{"compound": "AsTeSe2", "space_group": "P1, no. 1", "method": "the RPA on formation and cohesion (on r2SCAN's orbitals)", "remark": "from grey As", "energy of formation from the elements within the RPA [eV per atom]": -0.03}
{"compound": "Sc2OS2", "space_group": "C2/m, no. 12", "method": "the RPA on formation and cohesion (on r2SCAN's orbitals)", "energy of formation from the elements within the RPA [eV per atom]": -2.69, "atomisation energy per atom within the random phase approximation (RPA) [eV per atom]": 5.85}
{"compound": "NiAs-type SnIr", "method": "the RPA on formation and cohesion (on r2SCAN's orbitals)", "remark": "from white Sn", "energy of formation from the elements within the RPA [eV per atom]": -0.323}
{"compound": "rock-salt titanium monocarbide", "space_group": "Fm-3m, no. 225", "method": "the RPA on formation and cohesion (on r2SCAN's orbitals)", "remark": "from hcp Ti", "energy of formation from the elements within the RPA [eV per atom]": -0.91, "lab value": "formation enthalpy = -183.8 kJ/mol (face-centred cubic, 298 K)"}